{"compound": "trigonal Ni₂AuSn₂", "space_group": "P3m1, #156", "system": "under 12 GPa", "method": "DFT (r2SCAN)", "volume change [%]": -7.301}
{"compound": "monoclinic Hf₃TiO₈", "space_group": "C2/m, #12", "method": "GW (G0W0 from r²SCAN)", "calculated band-gap energy [eV]": 4.35}
{"compound": "ZrVB4", "space_group": "Immm", "method": "DFT (r2SCAN)", "cell volume per atom [Å³ per atom]": 9.1}
{"compound": "hexagonal ScCu₅", "space_group": "P6/mmm, #191", "method": "DFT (r2SCAN)", "electron-phonon resistivity at 300 K [uOhm cm]": 12.7}